Computed values

Ta17C9N10 in C2/m, (010) surface | r2SCAN | WF: 3.33 eV
Bi1 Rh1 Sb1 in P21/c, (010) facet | r2SCAN+rVV10 | WF: 4.57 eV
Sr2La5O3N4 in I4/mmm, (112) surface | r2SCAN+rVV10 | WF: 2.09 eV
ErPt2 Laves phase, (100) facet | r2SCAN | WF: 3.72 eV
Pt9Si2As6 in Fm-3m, (110) surface | r2SCAN+rVV10 | WF: 4.79 eV
purple plague (AuAl2), (331) facet | r2SCAN | WF: 4.48 eV
Hf3 In1 S6 in R-3, (0001) facet | r2SCAN+rVV10 | WF: 3.99 eV
Ba1 Bi4 K1 Pt1 Rh3 in P-1, (100) facet | r2SCAN+rVV10 | WF: 3.70 eV